Cu2Ta3NbO11 in Cc was studied in r²SCAN+U, where its formation energy per atom equals -2.66 eV atom⁻¹.
Within r²SCAN, Zn2GaO2N in P3m1 (temperature: 300) is found to have a lattice contribution to the c-axis thermal conductivity at room temperature from Boltzmann transport theory at the r2SCAN level of 37.43 W m⁻¹ K⁻¹.
Within Meep, on r²SCAN, Mo2AlSi3 in P3_112 is found to have a wire-grid polarizer extinction ratio at 365 nm of 48.1 dB and a transmission of the wire grid at 365 nm of 58 %.
Within r²SCAN+rVV10, Cs3AsTe3 in C2/c (temperature: 300) is found to have a lattice contribution to the c-axis thermal conductivity at room temperature from Boltzmann transport theory at the r2SCAN level of 0.30 W m⁻¹ K⁻¹.
CaMg2WN4 in Pmn2_1 was studied in r²SCAN, where its hydrostatic piezoelectric strain constant equals 3.7 pC/N, its algebraically smallest principal piezoelectric strain constant under a polar-axis field equals -8.4 pC/N, its maximum shear piezoelectric coefficient equals 18.3 pC/N, its k²_max (thickness-shear mode) equals 13.9 % and its thin-film sensor figure of merit (FOM) under substrate clamping equals 13.0 GV/m.
Within r²SCAN+rVV10, Fr4SeCl2 in Cmmm is found to have a mean refractive index change per unit pressure of 109.19 10⁻³ per GPa, a maximum stress-optic coefficient of 62.13 per TPa and a largest Brillouin scattering figure of merit n⁷p²/ρv of 1065 10⁻⁹ m² s/kg.
HgIn2SnP4 in I-42m was studied in HSE, where its total magnetic moment per atom equals 0.00 μ_B/atom.
Within r²SCAN+U, Ti5Ge3O16 in P-4m2 is found to have a formation energy per atom of -2.74 eV atom⁻¹.
V9CON7 in P-6m2 was studied in r²SCAN, where its formation energy per atom equals -1.33 eV atom⁻¹.
Within r²SCAN+U, LuCuO3 in Pbcm is found to have a V/N of 11.6 Å³/atom.
MnSnGeO6 in P312 (temperature: 300) was studied in Boltzmann equation in the hybrid HSE06, where its mean ratio of phonon linewidth to phonon frequency at room temperature from the Boltzmann equation with HSE06 force constants equals 0.75 % and its κ_C/(κ_P + κ_C) at room temperature (phonon BTE, HSE06) equals 0.70 %.
Si13C14P in R3 was studied in r²SCAN, where its V/N equals 10.2 Å³/atom.
BaCaIn4As2P2 in P-3m1 was studied in G0W0 with spin-orbit coupling, where its theoretical E_g equals 0.74 eV.
Within r²SCAN+rVV10, L12 ZrPt3 in Pm-3m is found to have a total magnetic moment per atom of 0.00 μ_B/atom.
Within r²SCAN+rVV10, kyawthuite (BiSbO4) is found to have a bulk modulus K of 111 GPa.
Rb2ZnBr4 in P2_1/m was studied in the Bethe-Salpeter equation (on r²SCAN's bands), where its E_b^BSE (lowest singlet exciton) equals 0.782 eV, its energy of the first bright exciton relative to the lowest singlet exciton equals 0.000 meV, its energy of the first non-dark singlet exciton relative to the lowest singlet equals 0.000 meV, its total oscillator strength of the first bright excitonic transition equals 1.43 per nm³, its oscillator strength of the first bright exciton along its strongest polarization direction equals 4.3 per nm³ and its singlet–triplet exchange splitting of the lowest exciton equals 349.2 meV.